We ran MACE-MPA-0 (machine-learned potential) on Zn4Hg4TeSSe6 [Pm] and found that its E_form is -0.41 eV atom⁻¹.
We ran DFT-LDA on PbGa2O4 [Fd-3m] (remark: doubtful: it includes the strain energy of another functional's geometry) and found that its E_form is -1.80 eV atom⁻¹.
We ran GAM on HfTiSe4 [Imma] (remark: doubtful: it includes the strain energy of another functional's geometry) and found that its E_form is -0.72 eV atom⁻¹.
We ran MACE-MPA-0+D3(BJ) (machine-learned potential) on Ag2SeS3Ta2O14 [Pm, No. 6] and found that its E_form is -1.66 eV atom⁻¹.
We ran PET-OMAD-S (machine-learned potential) on ordered CuGa2PSe1.5S0.5 [C2, No. 5] and found that its E_form is -0.46 eV atom⁻¹.
When Ti5Zn2Ga5 [C2/m, No. 12] is calculated with SevenNet-l3i5 (machine-learned potential), the E_form is -0.38 eV atom⁻¹.
When ScCu5 [F-43m, No. 216] is calculated with MS-PBEl (remark: doubtful: it includes the strain energy of another functional's geometry), the E_form is -0.18 eV atom⁻¹.
We ran BLYP on LaInO [P4/nmm, No. 129] (remark: doubtful: it includes the strain energy of another functional's geometry) and found that its E_form is -2.20 eV atom⁻¹.
When InSeF [C2/m, No. 12] is calculated with BEEF-vdW (remark: doubtful: it includes the strain energy of another functional's geometry), the E_form is -1.40 eV atom⁻¹.
We ran DFT-LDA on TiIn [Pmma] (remark: doubtful: it includes the strain energy of another functional's geometry) and found that its E_form is -0.16 eV atom⁻¹.
When ScTi3In3 [P63/m] is calculated with GGA-PBEsol, the E_form is -0.23 eV atom⁻¹.
We ran DFT-LDA on wurtz-stannite Ag2CdSiS4 and found that its E_form is -0.54 eV atom⁻¹.
When PbGeGa2F10 [C2, No. 5] is calculated with SevenNet-0 (machine-learned potential), the E_form is -2.41 eV atom⁻¹.
We ran HSE on TiTaPtAl3 [Amm2] (remark: doubtful: it includes the strain energy of another functional's geometry) and found that its E_form is -0.64 eV atom⁻¹.
When ordered LaZn2In0.75Ga0.25 [Fmm2, No. 42] is calculated with GGA-PBEsol, the E_form is -0.39 eV atom⁻¹.
When ordered Ta0.5Nb0.5Pt2Al5 [Cmmm, No. 65] is calculated with PET-OMat-S (machine-learned potential), the E_form is -0.61 eV atom⁻¹.
We ran HSE on MgY2Ni9 [R3m, No. 160] and found that its E_form is -0.37 eV atom⁻¹.
We ran PET-OMAD-S (machine-learned potential) on Pd2AuTe6 [P-31m, No. 162] and found that its E_form is -0.26 eV atom⁻¹.
When PbHgSSe [P3m1, No. 156] is calculated with HSE, the E_form is -0.41 eV atom⁻¹.
We ran DFT-LDA on Sc3S4 [Cmmm] and found that its E_form is -2.18 eV atom⁻¹.
We ran HSE on Pd4Hg3 [Immm, No. 71] and found that its E_form is -0.35 eV atom⁻¹.
When ordered Sc0.2In0.4Al0.4N [Cm, No. 8] is calculated with GGA-PBEsol, the E_form is -0.87 eV atom⁻¹.
When K4AgCl5 [I4] is calculated with r²SCAN, the E_form is -1.89 eV atom⁻¹.
We ran HSE on Ru4Pd2Ni2Si7Ge [Cm] and found that its E_form is -0.66 eV atom⁻¹.
We ran GGA-PBEsol on ordered Sr0.25Ca1.75Ni [P1, No. 1] and found that its E_form is -0.09 eV atom⁻¹.
When ordered ZnSn0.25Ge0.25Si0.5As2 [P1, No. 1] is calculated with r²SCAN, the E_form is -0.20 eV atom⁻¹.
We ran r²SCAN+D3(BJ) on a two-dimensional crystal of KSnFBr2 [P21/m, No. 11] (1 layer) and found that its E_form is -1.87 eV atom⁻¹.
When CsRbK2Ca4Sb4 [I4mm] is calculated with DFT-LDA (remark: doubtful: it includes the strain energy of another functional's geometry), the E_form is -0.84 eV atom⁻¹.
We ran vdW-DF2 on ordered Cu3Zn0.5Cd0.5Sn2O6 [I4mm, No. 107] (remark: doubtful: it includes the strain energy of another functional's geometry) and found that its E_form is -0.91 eV atom⁻¹.
When Zr4Ti3Mn5V4 [I4mm] is calculated with GGA-PBEsol, the E_form is 0.01 eV atom⁻¹.
When MoCr8 [I4/mmm, No. 139] is calculated with r²SCAN (remark: doubtful: a missing or small moment may come from starting with too little spin, or none), the E_form is 0.27 eV atom⁻¹.
When Rb2GeBr2I2 [I4/mmm, No. 139] is calculated with r²SCAN, the E_form is -1.40 eV atom⁻¹.